Computed values

According to transition-state theory on HSE06-D3(BJ)//r2SCAN+rVV10, the reaction SiH3Cl(g) → SiH2Cl* + H* (dissociative adsorption) at the two atoms of one dimer (bare Si and bare Si) on bare silicon (001) wafer surface, 2×1 reconstructed (2.36 nm² surface cell) (remark: r2SCAN+rVV10 missed its lab check on barriers) has a log10 of the rate constant of crossing the barrier in s⁻¹ (from the adsorbed state, 800 °C) of 11.5 and a log10 of the rate constant of crossing the barrier in s⁻¹ (from the adsorbed state, 1000 °C) of 11.6.